Compound	Case	Method	Remark	Binding energy (positive if bound) relative to 2 separate atoms of interstitial H 4.7 Å into the monoclinic HfO2 (Fermi level at mid-gap of monoclinic HfO2) [eV]
oxygen vacancy with 2 incorporated hydrogen atoms near the interface of monoclinic HfO$_{2}$(001) on amorphous SiO$_{2}$	at a depth of 1.5 Å in monoclinic HfO$_{2}$ from interface 1	HSE	one site in one model; a lower state of another sort isn't counted; not checked against measurements	1.97